molybdenum film growth reaction MoCl₄(g) + 2 SiH₄(g) → Mo(s) + 2 SiCl₂(g) + 4 H₂(g) | CCSD(T) with measured sublimation enthalpies | reaction enthalpy ΔH at T = 298 K: -0.69 eV
reaction Rh(acac)(cod)(g) + 3/4 CH3OH(g) → Rh(s) + CH2CO(g) + 5 C2H4(g) + 7/4 CO(g), acac: acetylacetonate, cod: 1,5-cyclooctadiene | CCSD(T) with measured sublimation enthalpies | reaction enthalpy ΔH at T = 298 K: 4.58 eV
the reaction Ru(cymene)(chd)(g) + 16 HCOOH(g) → Ru(s) + 32 CO(g) + 27 H2(g), chd: 1,3-cyclohexadiene, cymene: p-cymene | ωB97M(2) with measured sublimation enthalpies (remark: the same calculation in ωB97M-V missed its lab check) | reaction enthalpy ΔH at T = 298 K: 25.77 eV
net reaction Ir(CH₂CHCH₂)₃(g) + 9O₂(g) = Ir(s) + 9CO₂(g) + (15/2)H₂(g) | ωB97M(2) with measured sublimation enthalpies (remark: the same calculation in ωB97M-V missed its lab check) | reaction enthalpy ΔH at T = 298 K: -37.83 eV